{"compound": "bismuth magnesium titanate", "space_group": "P1", "method": "r2SCAN", "hole effective mass at 9° from [110] [m_0]": 1.0, "hole effective mass at 10° from [1−10] [m_0]": 1.8, "effective mass of holes at 9° to the ab-plane normal [m_0]": 3.2}
{"compound": "magnesium vanadium oxide (Mg2VO3)", "space_group": "P-3m1", "method": "r2SCAN+U", "in-plane (ab) hole effective mass [m_0]": 4.4}
{"compound": "lead copper fluoride (PbCuF6)", "space_group": "P-1", "method": "r2SCAN", "hole effective mass at 23° from [01−1] [m_0]": 3.1, "effective hole mass along a direction 16° from the a axis [m_0]": 7.1, "hole effective mass at 5° from [1−1−1] [m_0]": 8.5}
{"compound": "barium lead iodide (BaPbI4)", "space_group": "C2/m", "method": "r2SCAN+rVV10", "effective hole mass along a direction 14° from the a axis [m_0]": 3.8, "hole effective mass perpendicular to that direction [m_0]": 1.0}
{"compound": "coesite (silica)", "space_group": "C2/c", "method": "r2SCAN", "hole mass 18° off the c-axis [m_0]": 2.3, "effective mass of holes in the b direction [m_0]": 3.4, "mh at 18° to the (100) plane normal [m_0]": 9.1}
{"compound": "Rb4AuBrCl2", "space_group": "I4/mmm", "method": "r2SCAN+rVV10", "in-plane (ab) hole effective mass [m_0]": 1.2, "hole effective mass along the c axis [m_0]": 31}
{"compound": "V4O5F7", "space_group": "P1", "method": "r2SCAN+U", "hole effective mass at 2° from [1−10] [m_0]": 7.0, "[110] hole mass [m_0]": 12}
{"compound": "strontium yttrium selenide (SrY2Se4)", "space_group": "Pnma", "method": "r2SCAN+rVV10", "mh* along a [m_0]": 0.36, "hole effective mass along the c axis [m_0]": 1.3, "effective mass of holes in the b direction [m_0]": 2.1}
{"compound": "SbPoCl", "space_group": "P63mc", "method": "r2SCAN+rVV10", "in-plane (ab) hole effective mass [m_0]": 0.45, "hole effective mass along the c axis [m_0]": 0.18}
{"compound": "calcium cadmium arsenide (Ca2Cd2As3)", "space_group": "C2/m", "method": "r2SCAN", "effective mass of holes in the b direction [m_0]": 0.15, "hole mass 11° off the c-axis [m_0]": 0.70, "mh at 11° to the (100) plane normal [m_0]": 2.9}
{"compound": "C8H4Cu3IN8", "space_group": "C2/m", "method": "r2SCAN+rVV10", "mh at 16° to the (100) plane normal [m_0]": 2.4, "effective mass of holes in the b direction [m_0]": 3.0, "hole mass 16° off the c-axis [m_0]": 4.5}
{"compound": "rubidium zinc indium fluoride (RbZn2In2F7)", "space_group": "R32", "method": "r2SCAN", "in-plane (ab) hole effective mass [m_0]": 0.56, "hole effective mass along the c axis [m_0]": 1.9}
{"compound": "C10H10Cu2O12", "space_group": "P21/c", "method": "r2SCAN+rVV10", "hole effective mass at 23° from [101] [m_0]": 14, "hole effective mass at 10° from [10−1] [m_0]": 49}
{"compound": "lithium manganese nitride (Li5MnN4)", "space_group": "Pmmn", "method": "r2SCAN", "mh* along a [m_0]": 1.1, "effective mass of holes in the b direction [m_0]": 1.3, "hole effective mass along the c axis [m_0]": 2.6}
{"compound": "calcium zirconium tin nitride (Ca2ZrSnN4)", "space_group": "P2/m", "method": "r2SCAN", "effective mass of holes in the b direction [m_0]": 0.29, "[101] hole mass [m_0]": 0.76, "hole effective mass at 2° from [10−1] [m_0]": 3.0}
{"compound": "BaGaPO", "space_group": "P3m1", "method": "r2SCAN", "in-plane (ab) hole effective mass [m_0]": 0.37, "hole effective mass along the c axis [m_0]": 2.5}
{"compound": "MgMnV(PO4)2F2", "space_group": "P1", "method": "r2SCAN+U", "effective mass of holes in the b direction [m_0]": 1.7, "hole effective mass at 8° from [10−1] [m_0]": 13}
{"compound": "silver copper oxide (AgCu3O4)", "space_group": "P42/m", "method": "r2SCAN", "in-plane (ab) hole effective mass [m_0]": 6.1, "hole effective mass along the c axis [m_0]": 1.7}
{"compound": "barium calcium selenide (BaCaSe2)", "space_group": "R3m", "method": "r2SCAN+rVV10", "in-plane (ab) hole effective mass [m_0]": 1.1, "hole effective mass along the c axis [m_0]": 0.24}
{"compound": "K3LiSi4", "space_group": "Pnma", "method": "r2SCAN", "effective mass of holes in the b direction [m_0]": 0.92, "hole effective mass along the c axis [m_0]": 5.5, "mh* along a [m_0]": 8.0}
{"compound": "neodymium copper tungsten oxide (NdCuW2O8)", "space_group": "P-1", "method": "r2SCAN", "hole mass mh at 9° off the b-axis [m_0]": 2.7, "mh at 4° to the (100) plane normal [m_0]": 3.9, "hole mass 11° off the c-axis [m_0]": 13}
{"compound": "potassium silver fluoride (K4AgF5)", "space_group": "I4/m", "method": "r2SCAN", "hole effective mass along the c axis [m_0]": 1.3}
{"compound": "Na2Co(NO3)4", "space_group": "P21/c", "method": "r2SCAN+U", "effective hole mass along a direction 2° from the a axis [m_0]": 24}
{"compound": "calcium protactinium nitride (Ca5PaN5)", "space_group": "C2/m", "method": "r2SCAN", "effective mass of holes in the b direction [m_0]": 0.26}
{"compound": "graţianite (Bi2MnS4)", "method": "r2SCAN", "effective hole mass along a direction 18° from the a axis [m_0]": 0.62, "effective mass of holes in the b direction [m_0]": 0.92, "effective mass of holes at 18° to the ab-plane normal [m_0]": 1.1}
{"compound": "rubidium magnesium ruthenium chloride (RbMgRuCl6)", "space_group": "P312", "method": "r2SCAN+rVV10", "in-plane (ab) hole effective mass [m_0]": 26}
{"compound": "barium bismuth oxide (Ba5Bi2O2)", "space_group": "C2/m", "method": "r2SCAN+rVV10", "hole mass 5° off the c-axis [m_0]": 0.72, "mh at 5° to the (100) plane normal [m_0]": 4.8, "effective mass of holes in the b direction [m_0]": 5.8}
{"compound": "lutetium yttrium oxide (Lu5Y11O24)", "space_group": "P1", "method": "r2SCAN", "hole effective mass at 2° from [101] [m_0]": 2.8, "effective mass of holes at 4° to the ac-plane normal [m_0]": 7.6, "hole effective mass at 4° from [10−1] [m_0]": 9.8}
{"compound": "Cs2CaTa6Cl18", "space_group": "R-3", "method": "r2SCAN", "in-plane (ab) hole effective mass [m_0]": 16, "hole effective mass along the c axis [m_0]": 4.5}
{"compound": "NaTlSiO4", "space_group": "Pnma", "method": "r2SCAN", "effective mass of holes in the b direction [m_0]": 2.6, "mh* along a [m_0]": 2.8, "hole effective mass along the c axis [m_0]": 5.4}
{"compound": "thallium praseodymium promethium selenide (Tl2PrPmSe4)", "space_group": "P2/m", "method": "r2SCAN+rVV10", "out-of-plane hole effective mass (⊥ ab) [m_0]": 0.19, "effective mass of holes in the b direction [m_0]": 0.38, "mh* along a [m_0]": 0.38}
{"compound": "C30H30N4O8", "space_group": "P-1", "method": "r2SCAN+rVV10", "effective hole mass along a direction 3° from the a axis [m_0]": 34}